{"formula": "Ca1 Cl1 O2 Sb1", "sg": "P2₁/m", "case": "+2% (001) biaxial strain, out-of-plane dimension fixed", "xc": "DD-r2SCANH+SOC", "calculated minimum vertical band gap [eV]": 6.042}
{"formula": "Br1 Cl1 P2 Sr4", "sg": "P2/m", "xc": "r2SCAN+D3(BJ)-ATM", "wavenumber of the lowest-lying optical phonon at the Brillouin zone centre (negative if imaginary) [cm⁻¹]": 65.38, "ε_∞ (isotropic average)": 4.851, "static refractive index n(0) averaged over directions": 2.202}
{"formula": "tetragonal SiS2", "sg": "I-42d", "case": "-3% uniaxial strain along [001]", "xc": "HSEsol", "calculated E_g [eV]": 4.18}
{"formula": "Ba1 Mg5 P4", "sg": "P3̄m1", "case": "+0.75% axial strain in the [11̄00] direction", "xc": "vdW-DF2", "energy relative to the unstrained structure [meV per atom]": 0.071, "stress along the uniaxial loading direction (positive for tension) [GPa]": 0.194}